First-principles data

## K$_{5}$AgO$_{2}$I$_{2}$ (Pbam)
r²SCAN results
D$_{calc}$: 3.51 g/cm^3
formation energy with respect to competing phases: -30 meV/atom
energy of cohesion: 2.89 eV per atom

## NaCl-type NpSe
r2SCAN+rVV10 results
D$_{calc}$: 10.31 g/cm^3
energy of cohesion: 5.51 eV per atom

## CaP$_{2}$O$_{4}$F$_{4}$ (C2/c)
r2SCAN+rVV10 results
D$_{calc}$: 3.36 g/cm^3
formation energy with respect to competing phases: 57 meV/atom
energy of cohesion: 5.11 eV per atom

## Si$_{4}$BiAs$_{3}$ (P$\bar{3}$m1)
r2SCAN+rVV10 results
D$_{calc}$: 4.58 g/cm^3
formation energy with respect to competing phases: 101 meV/atom
energy of cohesion: 3.86 eV per atom

## Bi2TiO5 (Cmc21)
GGA-PBE results
D$_{calc}$: 6.94 g/cm^3
formation energy with respect to competing phases: -15 meV/atom
energy of cohesion: 5.17 eV per atom

## BaAl$_{2}$Se$_{4}$ (P4/nbm)
GGA-PBE results
D$_{calc}$: 4.06 g/cm^3
energy of cohesion: 4.07 eV per atom
experimental value: BaAl2Se4 (P4/nnc): density 4.18 g/cm³ (directly measured density)

## TlTaS$_{3}$ (R3m)
r²SCAN results
D$_{calc}$: 6.83 g/cm^3
energy of cohesion: 4.57 eV per atom

## CrMnAs$_{2}$ (P$\bar{3}$m1)
GGA-PBE results
D$_{calc}$: 6.66 g/cm^3
formation energy with respect to competing phases: 39 meV/atom
energy of cohesion: 3.68 eV per atom
DOS(E$_{F}$): 0.60 per eV per atom

## NaBa2GdTe4 (I-42d)
r2SCAN+rVV10 results
D$_{calc}$: 4.81 g/cm^3
formation energy with respect to competing phases: 224 meV/atom
energy of cohesion: 4.09 eV per atom

## PBr$_{2}$Cl$_{11}$ (C2)
r2SCAN+D3 results
D$_{calc}$: 2.22 g/cm^3

## K$_{3}$LiPt$_{2}$O$_{6}$ (C2/m), no spin
GGA-PBE results
D$_{calc}$: 6.45 g/cm^3
energy of cohesion: 3.97 eV per atom

## IO$_{2}$F (Pnma)
r2SCAN+D4 results
D$_{calc}$: 4.65 g/cm^3
formation energy with respect to competing phases: 89 meV/atom

## Mg2NiZn (C2/m)
r²SCAN results
D$_{calc}$: 4.39 g/cm^3
formation energy with respect to competing phases: 79 meV/atom
energy of cohesion: 2.50 eV per atom
DOS(E$_{F}$): 0.46 per eV per atom

## Ba2Cu(PO4)2 (C2/m)
r²SCAN results
D$_{calc}$: 4.21 g/cm^3
formation energy with respect to competing phases: -9 meV/atom
energy of cohesion: 5.56 eV per atom

## KNa$_{2}$PO$_{4}$ (I$\bar{4}$2m)
r²SCAN results
D$_{calc}$: 2.70 g/cm^3
formation energy with respect to competing phases: -3 meV/atom
energy of cohesion: 4.60 eV per atom

## CsLiMn$_{2}$As$_{2}$ (P4/nmm)
r2SCAN+rVV10 results
D$_{calc}$: 4.81 g/cm^3
formation energy with respect to competing phases: 6 meV/atom
energy of cohesion: 3.26 eV per atom